Computed values

[N12] Mo3 N4 V1 (space group P6̄m2, hexagonal): density of states within about 0.4 eV of the Fermi energy = 0.556 states/eV per atom
[DFT-PBEsol] calcium digermanide (space group P3̄m1, trigonal): density of states within about 0.4 eV of the Fermi energy = 0.231 states/eV per atom
[DFT-PBEsol] chromium diboride (space group P6₃/mmc, hexagonal): density of states within about 0.4 eV of the Fermi energy = 0.377 states/eV per atom
[HSEsol] Al1 N1 Zr2 (space group C2/m, monoclinic): density of states within about 0.4 eV of the Fermi energy = 0.293 states/eV per atom
[r²SCAN+rVV10] Hf2 N6 Ti1 Zr3 (space group C2/m, monoclinic): density of states within about 0.4 eV of the Fermi energy = 0.362 states/eV per atom
[DFT-PBEsol] Al3 Mg2 Rh1 (space group R3̄m, rhombohedral), Au_Rh, site fraction 1/4 (remark: doubtful): density of states within about 0.4 eV of the Fermi energy = 0.351 states/eV per atom
[DFT-PBEsol] Sr2MgZn (space group Fm-3m): density of states within about 0.4 eV of the Fermi energy = 0.790 states/eV per atom
[DFT-PBEsol] B1 Ca1 Cu1 Ni3 (space group P6/mmm, hexagonal), Co_Cu, site fraction 1/6: density of states within about 0.4 eV of the Fermi energy = 0.470 states/eV per atom, spin polarization near the Fermi level = -18.21 %, total spin magnetic moment of the cell = 1.573 Bohr magnetons, largest local spin magnetic moment μ_spin = 1.433 Bohr magnetons